{"formula": "single gas-phase pair of neutral Mn and Cd atoms", "case": "lowest-energy electronic solution found, vs. two non-interacting atoms", "xc": "scalar-relativistic ωB97M-V", "remark": "not checked against measurements", "interaction energy ΔE_int at 1.3 Å [eV]": 44.33, "interaction energy ΔE_int at 1.4 Å [eV]": 30.61, "interaction energy ΔE_int at 1.5 Å [eV]": 21.15, "interaction energy ΔE_int at 1.6 Å [eV]": 14.59, "interaction energy ΔE_int at 1.8 Å [eV]": 7.221, "interaction energy ΔE_int at 2 Å [eV]": 3.690}
{"formula": "GaAs", "sg": "#216", "case": "[100] compression with full transverse and shear relaxation", "xc": "r2SCAN meta-GGA", "compressive Cauchy stress at a compressive strain of 0.8% [GPa]": 0.68, "compressive Cauchy stress at a compressive strain of 2% [GPa]": 1.67, "compressive Cauchy stress at a compressive strain of 4% [GPa]": 3.24, "compressive Cauchy stress at a compressive strain of 6% [GPa]": 4.65, "compressive Cauchy stress at a compressive strain of 8% [GPa]": 5.91, "compressive Cauchy stress at a compressive strain of 10% [GPa]": 7.01}
{"formula": "clean Si(001)-(2×1) with a top layer of Ge", "case": "reaction Bi (adatom) + Ge (top layer) → Bi (top layer) + Ge (adatom) (an adatom's exchange into the top layer), surface cell area 2.36 nm²", "xc": "rev-vdW-DF2//r²SCAN+rVV10", "remark": "not checked against measurements", "E_rxn [eV]": -0.30}
{"formula": "a-Zr2Al2O7", "case": "reaction Al-O + H2O → Al-OH + H-O of one molecule with one Al-O bond, at one 1.81 Å bond picked as typical, with the attacked Al bonded to 5 O, and the leaving O to 1 Al and 2 Zr at angles of 112° and 133° to the bond, in the product", "xc": "r²SCAN+rVV10", "remark": "a learned potential made the glass; other bonds change too; the attacked bond doesn't fully break", "separation between the Al under attack and the departing O [Å]": 1.86, "distance between the attacked Al and the O of the molecule [Å]": 1.96, "separation between the incoming molecule's O and the transferred H [Å]": 2.18, "separation between the departing oxygen and the hydrogen being transferred [Å]": 0.99}
{"formula": "the reaction 3 NiSi(s) + Ni(PF3)4(g) → 2/3 Ni5P4(s) + 2/3 NiP2(s) + 3 SiF4(g)", "xc": "rev-vdW-DF2", "remark": "this method missed its lab check, putting depositions too far uphill", "reaction energy (electronic) [eV]": -8.94, "reaction free energy at 200 °C with each gas at 1 bar [eV]": -10.18, "reaction free energy at 300 °C with each gas at 1 bar [eV]": -10.41, "reaction free energy at 400 °C with each gas at 1 bar [eV]": -10.64}
{"formula": "2×1-reconstructed Si(100) with both atoms of each dimer terminated by one H apiece", "case": "reaction PH2(tBu) → PH(tBu)* + H* (opening one of the surface's Si-Si bonds; PH2(tBu) = (tert-butyl)phosphine), 1.18 nm² surface unit cell", "xc": "rev-vdW-DF2//r²SCAN+rVV10", "remark": "not checked against measurements", "ΔEr for forming the adsorbed products from the non-interacting reactants [eV]": -0.50}
{"formula": "dissociation of Mo(NH)(CO)2* into Mo(NH)(CO)* and CO* on Mo/N-terminated β-Mo2N(001)", "xc": "rev-vdW-DF2", "Mo-C bond length in the transition state (breaking bond) [Å]": 2.58, "magnitude of the TS imaginary frequency with the slab atoms held fixed [1/cm]": 15, "net atomic Bader charges summed over the adsorbate in the transition state [e]": -2.06, "ZPE correction to the forward barrier [eV]": -0.04}
{"formula": "melt-quenched amorphous InGaZnO4 (quench rate 270 K/ps)", "case": "O atom (bonded to 1 Ga and 2 Zn at 1.87 to 1.93 Å), undefected host, quenched structure no. 8", "xc": "r2SCAN meta-GGA", "remark": "such values missed their lab check; a learned potential made the glass", "¹⁷O quadrupole coupling constant (C_Q) [MHz]": 4.22, "EFG asymmetry parameter η": 0.52}
{"formula": "aminated monoclinic HfO2(001), with 3.8 bridging NH2 and 3.8 bridging OH per nm²", "case": "1.05 nm² cell", "xc": "r²SCAN+rVV10", "Ev of the slab's upper half relative to E_vac [eV]": -5.93, "lowest empty level of the top half of the slab, measured from vacuum [eV]": -1.74}
{"formula": "pristine tungsten (110) substrate", "case": "Ru atom (bonded to 6 C, and to 3 W of the surface) of intact adsorbed Ru(EtCp)2, adsorbate coverage of 0.88 per nm²", "xc": "PBEsol ΔSCF on r²SCAN+rVV10 geometries", "remark": "not checked against measurements; partly dissociated, with a bond stretched by over 18%; less sure for a transition metal in a compound", "core-level Ru 3d5/2 binding-energy shift (relative to Ru bonded to 10 C in gaseous Ru(EtCp)2, after adding the adsorbate-free surface's work function) [eV]": -0.78}
{"formula": "α-quartz SiO2", "case": "arsenic-magnesium pair (As(Si)–Mg(Si)), charge 0, spin 1/2, about C1 symmetry, nucleus: Si with 4 O at 1.61 to 1.63 Å, 3.77 Å from the atom with the most spin", "xc": "r²SCAN on HSE06 geometries", "remark": "HSE06, which gave the structure, may spread the hole too far; the isotropic part lacks core polarization", "Fermi-contact hyperfine coupling a for silicon-29 [MHz]": 17.1, "anisotropic HF interaction constant b for ²⁹Si (defined by A∥ = a + 2b) [MHz]": -1.17}
{"formula": "amorphous SiO2 containing one OH for every six silicon atoms (simulated as Si36O75H6)", "case": "one HF molecule, energetically preferred site in one glass model, centered 2.55 Å from the nearest atom of the unperturbed network, closest approach H–O at 1.59 Å, guest at rest", "xc": "r²SCAN+rVV10", "remark": "the glass is a bond-switching model", "largest harmonic wavenumber of the guest species with the host immobilized [1/cm]": 3270, "2nd highest harmonic frequency from the guest-only partial Hessian [1/cm]": 870, "harmonic wavenumber ν̃ of the 3rd highest guest mode in a rigid glass matrix [1/cm]": 760, "4th highest harmonic eigenfrequency of the guest with the glass immobilised [1/cm]": 240, "5th highest harmonic eigenfrequency of the guest with the glass immobilised [1/cm]": 120, "6th highest harmonic eigenfrequency of the guest with the glass immobilised [1/cm]": 100}